Simulation summary

* Ga2AlP3 (I-4m2), -0.75% (001) biaxial strain: WC volume 20.4 Å³ per atom